Within HSE12s, cubic Al (space group Pa$\bar{3}$) is found to have a computed band gap of 0.00 eV. In experiments on Al (Fm-3m), the band gap is 0 eV (a metal, no gap).

Within DD-PBE0, rhombohedral MgB$_2$GeO$_6$ (space group R$\bar{3}$) (at p = 8 GPa) is found to have a computed band gap of 8.16 eV.

Within GGA-PBEsol, orthorhombic Cd$_2$La$_3$YO$_8$ (space group Amm2) (lattice parameters set to Mg$_2$La$_3$YO$_8$ values) is found to have a computed band gap of 0.00 eV.

monoclinic BaCa$_5$O$_6$ (space group C2/m) was studied in r²SCAN, where its computed band gap equals 3.71 eV.

Within WC, trigonal CoAg$_3$Au$_3$In$_5$ (space group P3m1) is found to have a computed band gap of 0.00 eV.

tetragonal ordered Hg$_{0.2}$Zn$_{0.8}$S (space group I$\bar{4}$) was studied in DSH, where its computed band gap equals 2.92 eV.

Within GGA-PBEsol, Li2Ta2SeTe3 (space group P3m1) (at 4 GPa) is found to have a computed band gap of 0.56 eV.

Within LDA, C6H11NO5 (space group P1) (+1.5% uniaxial strain along [010], other dimensions held) is found to have a computed band gap of 4.60 eV.

monoclinic C$_{11}$H$_7$N (space group P2$_1$) was studied in LDA, where its computed band gap equals 2.66 eV.

Within HSE, CdZnSiO4 (space group P2/m) is found to have a computed band gap of 3.16 eV.

Within HSE, MgZnHg4S6 (space group Cm) is found to have a computed band gap of 1.35 eV.

Within r²SCAN+D4, monoclinic C$_7$H$_8$P$_4$Te (space group P2$_1$) is found to have a computed band gap of 0.48 eV.

Within PBEsol+DMFT, tetragonal MgMnSe$_2$ (space group P4/mmm) (at p = 2.5 GPa) (remark: not the ground state) is found to have a computed band gap of 0.58 eV.

Within rVV10, trigonal ordered Hf$_{0.2}$Ti$_{0.8}$S$_2$ (space group P$\bar{3}$m1) ((0001) in-plane biaxial strain of +3%, no out-of-plane cell relaxation) is found to have a computed band gap of 0.15 eV.

tetragonal GdLi$_2$Au$_3$ (space group P4/mmm) was studied in PBEsol+SOC, where its computed band gap equals 0.00 eV.

Within TPSSh, cubic SiH$_4$ (space group I$\bar{4}$3m) (at p = 1 GPa) is found to have a computed band gap of 7.79 eV.